Calculated properties

With a dielectric-dependent hybrid + spin-orbit coupling, we obtain for the interface of La0.5Bi0.5Sc0.5In0.5O3 with KNbO3, (001) orientation, at the in-plane lattice constant of PbHf0.75Sn0.25O3 (remark: this method failed a lab check: barrier for electrons) an electron barrier from the first layer into the second of -1.707 eV.
Calculations on the interface of Al0.3125In0.6875As with GaSb, (001) orientation, at the in-plane lattice constant of GaSb with HSE06 + spin-orbit coupling yield an electron barrier from the first layer into the second of 0.495 eV, a hole barrier from the first layer into the second of -0.609 eV, a theoretical first layer's gap of 0.704 eV and a theoretical second layer's gap of 0.589 eV.
Calculations on In0.4375Ga0.5625P/GaP on GaP(001) with HSE06 + spin-orbit coupling yield an electron barrier from the first layer into the second of 0.112 eV, a hole barrier from the first layer into the second of 0.186 eV, a theoretical first layer's gap of 1.920 eV and a theoretical second layer's gap of 2.218 eV.
Calculations on the interface of CdTe0.5625S0.4375 with GaSb, (110) orientation, at the in-plane lattice constant of GaSb with HSE06 + spin-orbit coupling (remark: this method failed a lab check: barrier for electrons) yield an electron barrier from the first layer into the second of 0.342 eV.